Computed values

| compound | symmetry | case | method | remark | substitution energy [eV] |
|---|---|---|---|---|---|
| TaV2W3 | P4/mmm, #123 | Re_W (next to 8 V and 6 W), on 1 of 12 sublattice sites | AM05 | doubtful: it includes the strain energy of another functional's geometry | -0.68 |
| Nb6SnSe8 | P-3, #147 | Cl_Se (6-fold site), on 1 of 16 sublattice sites | MACE-MPA-0 (machine-learned potential) | - | 0.67 |
| Mo6IrCu | Pm-3 | Ag substituting for Cu, 1 in 4 | HSE | - | 0.99 |
| HfGeO4 (hafnium germanate) | P-42_1m, #113 | Sb_Ge, on 1 of 4 sublattice sites | WC | doubtful: it includes the strain energy of another functional's geometry | 1.76 |
| chalcopyrite AgInSe2 | I-42d | Tl substituting for In, 1 in 8 | WC | doubtful: it includes the strain energy of another functional's geometry | 0.93 |
| GaAl3Sb4 | I-42m, #121 | Te_Sb, on 1 of 20 sublattice sites | GGA-PBEsol | doubtful | 0.22 |
| delafossite YCuO2 | R-3m, #166 | Au_Cu, on 1 of 7 sublattice sites | HSE | - | 0.82 |
| A15 Nb3Ir | - | Fe_Ir, on 1 of 8 sublattice sites | HSE | - | 3.49 |